First-principles data

1. V-Mo-Cr compound VMo<sub>3</sub>Cr<sub>4</sub> [Pmmm]: DFT-r2SCAN V 3d electron count per atom (filled states) 3.8, occupied V 3d band centre relative to E<sub>F</sub> -1.78 eV, Mo 4d electron count per atom (filled states) 5.2, occupied Mo 4d band centre relative to E<sub>F</sub> -2.83 eV, Cr 3d electron count per atom (filled states) 5.1, occupied Cr 3d band centre relative to E<sub>F</sub> -2.08 eV
2. sodium mercury plutonium sulfide (Na<sub>4</sub>HgPu<sub>3</sub>S<sub>8</sub>) [R-3m]: DFT-HSE06 calculated band-gap energy 0.00 eV
3. Zr2Te2Se [P-3m1]: r²SCAN+rVV10 V<sub>zz</sub>(Zr) -2.31 ×10²¹ V/m², asymmetry parameter η of the Zr EFG tensor 0.00, size of the Zr NMR quadrupolar coupling C<sub>Q</sub> 9.82 MHz, highest ν<sub>NQR</sub>(Zr) 2.95 MHz, V<sub>zz</sub>(Te) -4.74 ×10²¹ V/m², asymmetry parameter η of the Te EFG tensor 0.00
4. rubidium lithium uranium sulfide (RbLiUS<sub>3</sub>) [Cmcm]: r²SCAN+rVV10 ⟨q<sub>Bader</sub>⟩(Rb) 0.83 e, ⟨q<sub>Bader</sub>⟩(Li) 0.87 e, ⟨q<sub>Bader</sub>⟩(U) 2.11 e, ⟨q<sub>Bader</sub>⟩(S) -1.27 e
5. bismuth phosphide (BiP) [C2/m]: r²SCAN+rVV10 11 component of the elastic stiffness tensor in Voigt notation 61.3 GPa, 12 component of the elastic stiffness tensor in Voigt notation 15.4 GPa, 13 component of the elastic stiffness tensor in Voigt notation 13.9 GPa, 22 component of the elastic stiffness tensor in Voigt notation 162 GPa, 23 component of the elastic stiffness tensor in Voigt notation 0.6 GPa, 33 component of the elastic stiffness tensor in Voigt notation 73.9 GPa
6. sodium thallium gallium bromide (NaTl<sub>2</sub>GaBr<sub>4</sub>) [P2/m]: r²SCAN+rVV10 shifted to the HSE06 gap calculated E<sub>onset</sub> − E<sub>g</sub> 0.18 eV, E<sub>onset</sub> (direct absorption, α = 10/μm) 3.44 eV, direct absorption coefficient at 589 nm 0.00 per μm, ideal solar cell efficiency for a 0.5 μm thick absorber with direct absorption only 13.6 %
7. AgBa<sub>3</sub>O<sub>8</sub>Si<sub>2</sub> [C2/m]: DFT-r2SCAN ⟨q<sub>Bader</sub>⟩(Ag) 1.03 e, ⟨q<sub>Bader</sub>⟩(Ba) 1.62 e, ⟨q<sub>Bader</sub>⟩(Si) 3.28 e, ⟨q<sub>Bader</sub>⟩(O) -1.56 e
8. Sr-Pd-Pt compound Sr<sub>3</sub>Pd<sub>8</sub>Pt [R-3m]: DFT-r2SCAN Pd 4d electron count per atom (filled states) 9.5, occupied Pd 4d band centre relative to E<sub>F</sub> -2.47 eV, Pt 5d electron count per atom (filled states) 9.2, occupied Pt 5d band centre relative to E<sub>F</sub> -2.87 eV